Calculated properties

Si₃N₄ (trisilicon tetranitride), PKA on the N sublattice, β-Si₃N₄ structure, PKA off the threefold axes with 3 Si neighbors, 182-atom supercell, 0 K, recoil direction ~3° from [0001] and 34° from the direction to a bonded neighbor, impact parameter 0.1 Å with the N atom 2.9 Å ahead | r2SCAN molecular dynamics (remark: not checked against measurements) | excess energy of the relaxed damaged cell over the undamaged cell following a recoil of 20.6 eV 6.70 eV | excess energy of the relaxed damaged cell over the undamaged cell following a recoil of 24.8 eV 6.70 eV | excess energy of the relaxed damaged cell over the undamaged cell following a recoil of 29.7 eV 9.20 eV
hexagonal AlN (aluminium nitride) in P6₃mc, PKA on the N sublattice, hexagonal wurtzite lattice, struck atom bound to 4 aluminum atoms, cell of 192 atoms at 0 K, a single 20.6 eV recoil in the [-1 0.57 0.43 0.55] direction, 33° from heading straight for a bonded atom, initial line of flight missing the aluminum atom 1.6 Å ahead by 1.0 Å | DFT (r2SCAN) (remark: not checked against measurements) | stored energy of the relaxed damage 9.58 eV